Computed values

formula, symmetry, system, theory, remark, result, lab value
B5PAs3Sb, R3m, -, PET-OMat-S (machine-learned potential), -, lowest optical phonon at the zone centre (negative if imaginary) 82.46 cm⁻¹; mean lattice thermal conductivity at 300 K 192.8 W/(m K); lattice thermal conductivity across the c axis at 300 K 252.6 W/(m K); mean lattice thermal conductivity at 300 K with a single isotope of each element 212.7 W/(m K), -
ordered In0.8Al0.2P0.2As0.8, Imm2, +1% uniaxial strain along [100], DFT-HSE06, -, lowest optical phonon at the zone centre (negative if imaginary) 48.65 cm⁻¹, -
WZr2TiN2, Amm2, -, MS0, doubtful: it includes the strain energy of another functional's geometry, formation energy -1.00 eV per atom, -
tellurium dioxide, C2, -1.5% biaxial strain in the (100) plane, DFT-r2SCAN, -, lattice constant a 7.827 Å; lattice constant b 4.589 Å; lattice constant c 5.281 Å; density 5.612 g/cm³; mean distance to the nearest neighbour 1.884 Å; shortest distance from Te to its first shell of neighbours 1.851 Å, unstrained TeO2 (P41212): density = 5.9 g/cm³